Calculated properties

Q: What does r2SCAN meta-GGA give for the point defect V_{O}^× (site 1 of 4) in NbWTi2O8 (space group Cmm2) (periodic cell with 24 atoms)?
A: The density of states within about 0.4 eV of the Fermi level is 0.334 states/eV per atom.

Task: estimate the r2SCAN meta-GGA result for InGaO3 (space group Cmc2_1) (remark: doubtful: it includes the strain energy of another functional's geometry).
Answer: energy of formation -1.9 eV per atom

Task: estimate the HSE06+D3(BJ) result for I substituting for Se (site 2 of 3) in Hg6SSe5 (space group C2) (1 in 15) (remark: doubtful: it includes the strain energy of another functional's geometry).
Answer: substitution energy 0.5 eV

Task: estimate the BLYP result for Au3Zn5Cu3 (space group Cm) (remark: doubtful: it includes the strain energy of another functional's geometry).
Answer: energy of mixing from Au3Cu8 and Au3Zn8 in the C2/m structure -61.77 meV/atom